Calculated properties

Within SOGGA, a (10-10)-oriented surface of ScCu3Ga2 in P6_3/mmc, no. 194 (7.2 Å thick) is found to have an E_vac − E_F of 4.34 eV.